r2SCAN predicts that ordered Hf₀.₂₅Ti₀.₇₅Se₂ [C2/m] has a unit cell dimension a of 11.59 Å, a b lattice parameter of 7.267 Å, a unit cell dimension c of 6.474 Å, a D_calc of 5.812 g/cm³, a mean nearest-neighbour (NN) spacing of 2.523 Å and a conventional unit cell angle β of 90.10 deg.
r2SCAN+rVV10 predicts that V2MoS6 [P-6m2] has a D_calc of 3.936 g/cm³, a mean nearest-neighbour (NN) spacing of 2.372 Å, a unit cell dimension a of 3.174 Å, a unit cell dimension c of 18.87 Å and a S-site bond length averaged over the 3 nearest neighbours of 2.372 Å.
r2SCAN predicts that TlPbBr₃ [Pnma] has a reciprocal of the direction-averaged inverse hole effective mass of 0.753 m0.
PBEsol predicts that LiOsAs₂O₆ [R3] has a D_calc of 5.626 g/cm³, a mean nearest-neighbour (NN) spacing of 1.877 Å, a unit cell dimension a of 5.513 Å, a unit cell dimension c of 14.90 Å and an As-site bond length averaged over the 6 nearest neighbours of 2.334 Å.
HSE06+D3 predicts that C2H6N4O2 [P21/c] has a calculated direct gap Eg,dir of 4.399 eV.
DSH gives BaSrCa₂Bi₂O [I4mm] (in the BaSrCa₂Sb₂O lattice) a calculated direct gap Eg,dir of 1.068 eV.
PBEsol predicts that Ag₁₂NiIn₃ [P4/mmm] (under uniaxial strain of -2.4% in the [001] direction) has a mean atomic volume of 17.0 Å^3/atom.
BEEF-vdW gives CsAlSe₃ [Cc] (remark: doubtful: it includes the strain energy of another functional's geometry) an enthalpy of formation of -0.96 eV per atom.